With PET-MAD-S 1.6 (machine-learned potential), we obtain for CdHgTe2 [P-4m2] (+2% uniaxial strain along [100]) a lowest optical phonon at the zone centre (negative if imaginary) of 26.44 cm⁻¹.
With DFT-r2SCAN, we obtain for TaNbW2Al12 [Pmmm] a volume of 15.3 Å³ per atom.
With DFT-PBE, we obtain for hexagonal TaNbCo4 [P-6m2] (FM spin arrangement) a theoretical band gap of 0.00 eV.
With MEAM (force field), we obtain for trigonal PdNi2 [P-3m1] (-1% uniaxial deformation along [0001]) an energy relative to the unstrained cell of 0.986 meV/atom and a uniaxial stress, positive in tension of -2.525 GPa.
Calculations on trigonal NbBGe2 [P3m1] with DFT-r2SCAN (remark: without LO-TO splitting) yield a highest zone-center phonon of 538 cm⁻¹.
Calculations on trigonal InAl2P2As [P3m1] (sheared by +3.38% between the [1-100] and [11-20] axes) with SevenNet-l3i5 (machine-learned potential) yield an energy relative to the unstrained cell of 2.981 meV/atom and a shear stress of 1.213 GPa.
With SCAN, we obtain for orthorhombic SrPbZr2O6 [Pmm2] (under 2.5 GPa) (remark: doubtful) an electron effective mass of 1.11 electron masses.
With DFT-PBE, we obtain for trigonal Nb6CN2 [P-3m1] ((0001) in-plane biaxial strain of -2%) (remark: doubtful: the average over energy may be far from the value at the Fermi level itself, and can even change the other way) a density of states within about 0.2 eV of the Fermi level of 0.447 states/eV per atom.
With DFT (LDA), we obtain for epsilon-Cu3Sn [Pmmn] (under 3 GPa) (remark: doubtful: the k-mesh, or the interpolation on it, may be too coarse) a density of states within about 0.2 eV of the Fermi level of 0.278 states/eV per atom.
Calculations on monoclinic AsPS3 [C2/m] with PET-OMAD-S+D3(BJ) (machine-learned potential) (remark: without LO-TO splitting) yield a highest zone-center phonon of 425 cm⁻¹.
Calculations on Li8GeO6 [R-3] with SevenNet-l3i5 (machine-learned potential) yield a bulk modulus of 95 GPa.
With DFT-PBE, we obtain for tetragonal SnSi3 [P-4m2] a theoretical smallest direct gap of 0.505 eV.
With PET-OMat-S (machine-learned potential), we obtain for rhombohedral PbTiN2 [R-3m] a formation energy of -0.43 eV per atom.
With DFT-PBEsol, we obtain for CoAg3 [Pmm2] a formation energy of 0.33 eV per atom.
With r2SCAN+rVV10, we obtain for YSc3InN5 [Cmcm] (remark: doubtful: it includes the strain energy of another functional's geometry) an energy relative to the I4mm order of 3.646 meV/atom.
With PBE+D3, we obtain for Ag4CTe6O [P-62m] a density of states within about 0.4 eV of the Fermi level of 0.500 states/eV per atom.